{"formula": "C30H30ClNO6S", "sg": "#1", "xc": "r²SCAN+rVV10", "formation enthalpy [eV/atom]": -0.17}